Calculated properties

* CuPt2Ni2 [Immm]: r²SCAN reflectance (450 nm) 61 %, reflectance (550 nm) 67 %, reflectance (633 nm) 71 %, reflectance (650 nm) 72 %
* ReYbBa2O6 [Fm-3m]: r²SCAN reflectance (450 nm) 13 %, reflectance (550 nm) 10 %, reflectance (633 nm) 6 %, reflectance (650 nm) 6 %